Simulation summary

clean Ir(111) surface, N atom (bonded to 2 C and Zr, and to Ir of the surface; one of 2 alike) of intact adsorbed Zr(NMe2)4, adsorbed at an areal density of 0.98/nm² by r2SCAN ΔSCF on r2SCAN+rVV10 geometries (remark: not checked against measurements) => core-level N 1s binding-energy shift (relative to N bonded to 2 C and Zr in gaseous Zr(NMe2)4, after adding the adsorbate-free surface's work function) 0.64 eV, initial-state part of the N 1s shift (relative to N bonded to 2 C and Zr in gaseous Zr(NMe2)4, after adding the adsorbate-free surface's work function) 3.03 eV, final-state (screening) part of the N 1s shift (relative to N bonded to 2 C and Zr in gaseous Zr(NMe2)4, after adding the adsorbate-free surface's work function) -2.39 eV
adsorbate-free (111) surface of CoSi2 with Si/Co/Si as its top three atomic layers, N atom (bonded to 2 C and Ta; N-C 1.45 to 1.46 Å, N-Ta 1.98 Å) of intact adsorbed Ta(NMe2)5, adsorbed at an areal density of 0.91/nm² by r2SCAN ΔSCF on r2SCAN+rVV10 geometries (remark: not checked against measurements; at best metastable, as a reacted form is lower; the hole is probably overscreened in this small cell; a charge-transfer final state, so the main line may lie higher) => core-level N 1s binding-energy shift (relative to N bonded to 2 C and Ta in gaseous Ta(NMe2)5, 1.45, 1.45 and 1.98 Å from its heavy neighbours, after adding the adsorbate-free surface's work function) 1.11 eV, final-state (screening) part of the N 1s shift (relative to N bonded to 2 C and Ta in gaseous Ta(NMe2)5, 1.45, 1.45 and 1.98 Å from its heavy neighbours, after adding the adsorbate-free surface's work function) -1.16 eV
β-Si3N4, V_N–B_Si, charge 0, on the N site with 3 Si at 1.73 Å, atom: N with 1 B at 1.47 Å and 2 Si at 1.76 Å, 1.5 Å from the defect by r2SCAN ΔSCF (remark: such values missed their lab check) => core-level N 1s binding-energy shift (relative to the same site in the perfect crystal) 0.25 eV, core-level N 1s binding-energy shift (relative to the mean over N's sites in the perfect crystal) 0.35 eV, initial-state part of the N 1s shift (relative to the same site in the perfect crystal) 0.31 eV, final-state (screening) part of the N 1s shift (relative to the same site in the perfect crystal) -0.06 eV
low-cristobalite SiO2 (101) facet terminated by single silanols at 4.9/nm², N atom (in C12H31AlN3; bonded to 2 C and Al; accepting an H bond from O) of reacted Al(NEt2)3 (turned into C12H31AlN3 (with H from the slab, on O)), adsorbed at an areal density of 0.61/nm² by r2SCAN ΔSCF on r2SCAN+rVV10 geometries (remark: not checked against measurements; other products may be lower) => core-level N 1s binding-energy shift (relative to N bonded to 2 C and Al in gaseous Al(NEt2)3) 0.48 eV, initial-state part of the N 1s shift (relative to N bonded to 2 C and Al in gaseous Al(NEt2)3) 1.03 eV, final-state (screening) part of the N 1s shift (relative to N bonded to 2 C and Al in gaseous Al(NEt2)3) -0.55 eV
TiN(001)/m-ZrO2(010)/TiN(001) stack with 5.5 extra O atoms per nm², N atom (bonded to 5 Ti at 2.03 to 2.27 Å; 3.1 Å from the defect's centre; in the electrode's outer plane) at interstitial O (1.8 Å into the monoclinic ZrO2(010) from the electrode's outer plane) in a stack by LAK ΔSCF on r2SCAN geometries (remark: atoms' shifts narrowly missed their lab check; one small model of the interface; includes a wider rearrangement of the stack) => core-level N 1s binding-energy shift (relative to the same atom without the defect) -0.17 eV
a-HfO2 (6.7 F/nm²), N atom (bonded to 2 C, and to Hf of the surface) of intact adsorbed pyridine, adsorbed at an areal density of 0.84/nm² by HSE06 ΔSCF on r2SCAN+rVV10 geometries (remark: not checked against measurements; one small patch, and a learned potential made the glass; the surface is metastable, as it has a lower form) => core-level N 1s binding-energy shift (relative to N bonded to 2 C in gaseous pyridine) 0.91 eV
bare Si(100) in the p(2×2) buckled-dimer reconstruction, N atom (in N2, which has no bond to the surface; bonded to N; one of 2 alike) of reacted N2O (split into N2 (with no bond to the surface) and O (on Si)), adsorbed at an areal density of 0.85/nm² by PBEsol ΔSCF on r2SCAN+rVV10 geometries (remark: not checked against measurements; other products may be lower; less sure, as electrons probably drifted into a level that the hole pulls down; a charge-transfer final state, so the main line may lie higher) => core-level N 1s binding-energy shift (relative to N bonded to N in gaseous N2O) -2.72 eV
SiO2-on-Si3N4 structure, N atom (bonded to 3 Si at 1.70 to 1.79 Å; 3.4 Å from the defect's centre; 3.7 Å into the amorphous Si3N4 from the interface) at a Si dangling bond (backed by two N and one O) (charge 0; spin moment 1 μB; 0.7 Å into the amorphous Si3N4 from the interface) in a stack by HSE06 ΔSCF (remark: atoms' shifts narrowly missed their lab check; one small model of the interface; the mean of any spin-split line) => core-level N 1s binding-energy shift (relative to the same atom without the defect) 0.00 eV
bare Ge(100) in the p(2×2) buckled-dimer reconstruction, N atom (in C2H6N; bonded to 2 C, and to Ge of the surface) of the adsorbed product of the step Hf(NMe2)4 → Hf(NMe2)3* + NMe2*, adsorbed at an areal density of 0.78/nm² by r2SCAN ΔSCF on r2SCAN+rVV10 geometries (remark: not checked against measurements; the product may have lower forms) => core-level N 1s binding-energy shift (relative to N bonded to 2 C and Hf in gaseous Hf(NMe2)4) -0.39 eV, initial-state part of the N 1s shift (relative to N bonded to 2 C and Hf in gaseous Hf(NMe2)4) 1.38 eV, final-state (screening) part of the N 1s shift (relative to N bonded to 2 C and Hf in gaseous Hf(NMe2)4) -1.77 eV
Si3N4/Al0.25Ga0.75N structure with polar interfaces, N atom (bonded to 2 Si at 1.73 to 1.78 Å and 1 Ga at 2.01 Å; 2.7 Å from the defect's centre; 1.4 Å into the amorphous Si3N4 from the interface at the metal face (0001) of Al0.25Ga0.75N) at interstitial H (charge -1; 0.9 Å into the amorphous Si3N4 from the interface at the metal face (0001) of Al0.25Ga0.75N) in a stack by r2SCAN ΔSCF on HSE06 geometries (remark: atoms' shifts narrowly missed their lab check; one small model of the interface; a bond of the stack has broken) => core-level N 1s binding-energy shift (relative to the same atom without the defect) -1.84 eV
ordered Hf0.5Zr0.5O2 (Pc, monoclinic), N_i, polar orthorhombic phase, Hf and Zr in alternate (001) planes, charge +1, atom: N with 2 O at 1.41 to 1.51 Å, 1 Zr at 2.10 Å and 1 Hf at 2.17 Å, part of the defect by r2SCAN ΔSCF (remark: such values missed their lab check) => core-level N 1s binding-energy shift (relative to N on O's site at charge -1) 5.65 eV, initial-state part of the N 1s shift (relative to N on O's site at charge -1) 5.00 eV, final-state (screening) part of the N 1s shift (relative to N on O's site at charge -1) 0.65 eV
bare Rh(111), N atom (in C6H18N3Si; bonded to 2 C and Si) of reacted SiH(NMe2)3 (split into C6H18N3Si (on Rh) and H (on Rh)), coverage 1.01 per nm² by RPBE ΔSCF on r2SCAN+rVV10 geometries (remark: not checked against measurements; other products may be lower; the hole is probably overscreened in this small cell) => core-level N 1s binding-energy shift (relative to N bonded to 2 C and Si in gaseous SiH(NMe2)3, after adding the adsorbate-free surface's work function) -0.37 eV